First-principles data

transition-state theory with Eckart tunneling on r²SCAN-D4//ωB97X-D3(BJ) run on protonolysis reaction ZrCl4(g) + N2H4(g) → Zr(NH2NH)Cl3(g) + HCl(g) (remark: the same calculation in ωB97M-V missed its lab check on rates) finished: log10 of the bimolecular rate constant in cm³/(molecule·s) at 100 °C (high-pressure limit) = -16.2, log10 of the bimolecular rate constant in cm³/(molecule·s) at 200 °C (high-pressure limit) = -15.5, log10 of the bimolecular rate constant in cm³/(molecule·s) at 300 °C (high-pressure limit) = -15.1, log10 of the bimolecular rate constant in cm³/(molecule·s) at 400 °C (high-pressure limit) = -14.7